* CaCu5-type lanthanum pentanickel (P6/mmm, no. 191), at 4 GPa: WC average DOS within approximately ±0.2 eV of the Fermi level 1.185 states/eV per atom